Calculated properties

| formula | symmetry | theory | density [g/cm³] | mean distance to the nearest neighbour [Å] | lattice constant a [Å] | lattice constant b [Å] | lattice constant c [Å] |
|---|---|---|---|---|---|---|---|
| AgPAsN | P1 | r2SCAN | 5.400 | 2.003 | 6.565 | 6.593 | 7.168 |